Calculated properties

We ran HSE06 on tin replacing vanadium (7-fold site) in tetragonal V$_5$S$_4$ (space group No. 87) (1 out of 15) and found that its electronic DOS in a window of about ±0.4 eV centered on the Fermi energy is 0.404 states/eV per atom.
When Na substituting for Ca in C15 CaPd2 (space group Fd-3m) (12.5% Na) is calculated with SCAN, the electronic DOS in a window of about ±0.4 eV centered on the Fermi energy is 0.453 states/eV per atom.
We ran SOGGA11 on the neutral silicon vacancy (site 4 of 9) in trigonal SnSi$_3$ (space group No. 156) (supercell of 36 atoms) and found that its electronic DOS in a window of about ±0.4 eV centered on the Fermi energy is 0.241 states/eV per atom.
When a neutral Se-on-Br antisite in AuSe6Br2 (space group P-1) (27-atom cell) is calculated with HSE06+D3(BJ) (remark: doubtful: the average over energy may be far from the value at the Fermi level itself, and can even change the other way), the electronic DOS in a window of about ±0.4 eV centered on the Fermi energy is 0.245 states/eV per atom.
When Sr2CdAg4Ga3 (space group P-4m2) is calculated with r²SCAN, the electronic DOS in a window of about ±0.4 eV centered on the Fermi energy is 0.495 states/eV per atom.
When neutral nitrogen at an interstitial site in monoclinic YSc$_5$S$_6$ (space group No. 12) (supercell of 36 atoms) is calculated with r2SCAN+rVV10, the electronic DOS in a window of about ±0.4 eV centered on the Fermi energy is 0.457 states/eV per atom.
We ran PBEsol on the neutral tantalum vacancy in tetragonal Ta$_4$IrCo (space group No. 124) (supercell of 24 atoms) and found that its electronic DOS in a window of about ±0.4 eV centered on the Fermi energy is 0.924 states/eV per atom.
When monoclinic Co$_3$Ni$_8$ (space group No. 12) is calculated with PBEsol, the electronic DOS in a window of about ±0.4 eV centered on the Fermi energy is 1.267 states/eV per atom, the degree of spin polarisation around E$_F$ is -67.70 % and the largest atomic spin magnetic moment is 1.727 μ_B.
When a neutral In-on-P antisite in In2Al2N3P (space group Pm) (32-atom cell) is calculated with HSE06, the electronic DOS in a window of about ±0.4 eV centered on the Fermi energy is 0.035 states/eV per atom.
When neutral potassium at an interstitial site in trigonal barium disilicide (space group No. 164) (supercell of 54 atoms) is calculated with HISS (remark: doubtful: the cells may differ in a second way, such as a distortion that only some of them made, so their differences needn't come from the stated change), the electronic DOS in a window of about ±0.4 eV centered on the Fermi energy is 0.234 states/eV per atom.
When orthorhombic U$_2$MoWB$_8$ (space group No. 38) is calculated with r²SCAN, the electronic DOS in a window of about ±0.4 eV centered on the Fermi energy is 0.495 states/eV per atom.
When gallium replacing aluminum in orthorhombic NbCo$_3$Ni$_3$Al (space group No. 38) (1 out of 4) is calculated with HSE06, the electronic DOS in a window of about ±0.4 eV centered on the Fermi energy is 0.364 states/eV per atom, the degree of spin polarisation around E$_F$ is -21.57 %, the total spin moment per cell is 19.57 μ_B and the largest atomic spin magnetic moment is 1.938 μ_B.
When alpha-titanium(III) oxide is calculated with LDA, the electronic DOS in a window of about ±0.4 eV centered on the Fermi energy is 0.591 states/eV per atom.
When orthorhombic Pd$_5$Ni$_4$ (space group No. 71) is calculated with WC, the electronic DOS in a window of about ±0.4 eV centered on the Fermi energy is 1.460 states/eV per atom, the degree of spin polarisation around E$_F$ is -56.11 % and the largest atomic spin magnetic moment is 0.835 μ_B.
When Mg substituting for Mo in WC-type MoN (space group P-6m2) (1 in 27) is calculated with r²SCAN, the electronic DOS in a window of about ±0.4 eV centered on the Fermi energy is 0.517 states/eV per atom.
We ran HSE06 on tetragonal VNi$_5$In (space group No. 123) and found that its electronic DOS in a window of about ±0.4 eV centered on the Fermi energy is 0.463 states/eV per atom.